Simulation summary

formula & symmetry & functional & ρλ along the worst axis [×10⁻¹⁶ Ω m²] & current spin polarisation P [%] \\
\hline
orthorhombic YW$_{2}$Fe$_{10}$ intermetallic & Immm, No. 71 & r2SCAN & 26.3 & 28 \\